1. rutile PtO2 (P42/mnm): DFT-r2SCAN heat of formation -0.59 eV/atom [experiment: PtO2 (phase not stated): formation enthalpy = -134 kJ/mol (298 K)]
2. CdPbSb2As4P8 (Pnma, #62): DFT-r2SCAN V/N 25.3 A^3/atom
3. BaCuGe (Pnma, #62): DFT-r2SCAN V/N 26.4 A^3/atom
4. Ca4Bi2Se (Pbam, #55): r2SCAN+rVV10 heat of formation -1.33 eV/atom
5. δ′-LiAl3, (110) slab: r2SCAN+rVV10 surface energy γ 1.07 J m⁻²
6. Si: silicon with 2 C and 1 F added, structure d6a6c4: our DFT code (PBEsol) energy change from the start 0.20 eV
7. aluminum-doped 4H-SiC with a doping concentration of 10^20.28 cm⁻³, grown at 2200 °C and anion share 1: our DFT code (r2SCAN) common logarithm of the number of holes per cubic centimeter 20.01, acceptor binding energy 0.160 eV, common logarithm of the solubility per cubic centimeter 20.65, dopant chemical potential relative to saturation -0.385 eV
8. LuRu (Pm-3m), (111) surface: r2SCAN+rVV10 work function Φ 3.81 eV
9. Na3NO4 (Pmn21): DFT-HSE06 calculated minimum vertical gap between the valence and conduction bands 5.38 eV
10. Ca2ZnGe2O7 (P-421m, #113): DFT-r2SCAN D_calc 4.10 g/cm^3, energy relative to the most stable decomposition products 29 meV/atom, cohesive energy (E_coh) 5.13 eV/atom
11. BaAgScTe3 (Pnma, #62): DFT-HSE06 calculated band gap Eg 1.06 eV
12. MgH2F4 (P21/c, #14), (100) slab: r2SCAN+rVV10 surface energy γ 0.13 J m⁻²
13. beta-lead fluoride: r2SCAN+rVV10 D_calc 7.96 g/cm^3, energy relative to the most stable decomposition products 13 meV/atom, cohesive energy (E_coh) 4.20 eV/atom [experiment: density = 7.79 g/cm³ (fluorite, single crystal, 300 K, X-ray density); PbF2 (phase not stated): cohesive energy = 3.51 eV per atom (heats of formation)]
14. Ba4Ge4H (Pmm2, #25): r2SCAN+rVV10 calculated band gap Eg 0.00 eV
15. NV⁻ defect with Ge(side) and Sn(back) in 3C-SiC strained by (0, +1, −1)%: VASP (PBE) fine-structure parameter D 1547 MHz, isotropic part of the ¹³C hyperfine tensor at C1 81.1 MHz, ¹³C anisotropic hyperfine parameter b (C1 site) 21.3 MHz
16. ZrNCl (P-3m1): r2SCAN+D4 total magnetic moment per atom 0.00 μ_B/atom
17. TiGeSe (P4/nmm, #129), (001) slab: DFT-r2SCAN work function Φ 5.14 eV
18. HoPt (Pnma, #62): DFT-r2SCAN (remark: 4f moments left out) total magnetic moment per atom 0.00 μ_B/atom
19. LuHfF7 (P21, #4): DFT-r2SCAN total magnetic moment per atom 0.00 μ_B/atom
20. Ir2GeTe (P3m1, #156): DFT-r2SCAN heat of formation 0.20 eV/atom
21. SrCuPS4 (Cc, #9): DFT-r2SCAN heat of formation -1.00 eV/atom
22. bismuth orthoborate (BiBO3) (P21/c, #14): DFT-r2SCAN D_calc 7.00 g/cm^3, energy relative to the most stable decomposition products 53 meV/atom, cohesive energy (E_coh) 5.33 eV/atom
23. CsTlF2 (Pmmn, #59), (100) slab: r2SCAN+rVV10 surface energy γ 0.27 J m⁻²
24. Er2Rh2Pb (Cmmm), no spin: DFT-r2SCAN D_calc 11.35 g/cm^3, density of states at the Fermi energy 0.573 per eV per atom
25. Th21As4O36 (P-6, #174): DFT-r2SCAN D_calc 9.99 g/cm^3, energy relative to the most stable decomposition products 154 meV/atom, cohesive energy (E_coh) 7.65 eV/atom
26. selenium-doped Al38Ga6In4N48 subjected to −1% strain: VASP (PBEsol, Makov-Payne) energy depth of the (+/−) defect level -0.133 eV, correlation energy U of the defect center 0.355 eV, optical ionization energy E_opt 0.706 eV
27. La3PbO (Pm-3m, #221): DFT-r2SCAN total magnetic moment per atom 0.00 μ_B/atom
28. CsLaRh4Ge4 (P4/mmm, #123): DFT-r2SCAN total magnetic moment per atom 0.00 μ_B/atom
29. GaAs:Be (N_Be = 10^20.5 cm⁻³, T_growth = 1000 °C, anion share = 0.67): VASP (PBEsol with hybrid band edges) (remark: in holes, at the solubility limit) common logarithm of the doping limit per cubic centimetre 20.36
30. ErPt (Cmcm, #63), (111) slab: DFT-r2SCAN work function Φ 3.52 eV
31. Tl2Zn3Te4 (C222, #21): DFT-HSE06 calculated band gap Eg 0.87 eV
32. LaYRu3Ir (P-3m1, #164): DFT-PBE V/N 18.6 A^3/atom